Within r²SCAN, monoclinic LaCoAl [C2/m, no. 12] is found to have an Im ε_inter at ħω = 0.5 eV of 51, an Im ε_inter at ħω = 0.75 eV of 41, an Im ε_inter at ħω = 1 eV of 31, an Im ε_inter at ħω = 1.25 eV of 27, an Im ε_inter at ħω = 1.5 eV of 22 and an Im ε_inter at ħω = 2 eV of 19.

Within r²SCAN+U+rVV10, monoclinic FrMoCl6 [C2/c, no. 15] is found to have a magnetic moment of 0.12 μ_B/atom.

Within r²SCAN, the 193Ir Mössbauer spectrum of tetragonal CoRu4Ir4 [I4/mmm, no. 139] is found to have an Ir Mössbauer shift δ (w.r.t. Ir metal) of 0.76 mm/s.

orthorhombic Ba4BiS2 [Cmcm, no. 63] was studied in r²SCAN+rVV10, where its bulk modulus B equals 33 GPa.